At the PBE+D3(BJ) level, Ga4TeSeS2 [P3m1] shows a computed smallest direct gap of 0.232 eV. According to DFT-PBEsol, O$_5$TiW [Pmn2$_1$] (pressure: 6 GPa) has a computed smallest direct gap of 1.014 eV. According to r²SCAN+rVV10, CdHgS$_5$Zn$_3$ [R3m] has a computed smallest direct gap of 1.238 eV. At the HSE06@PBE level, BrCsF [I4/mmm] shows a computed smallest direct gap of 3.894 eV.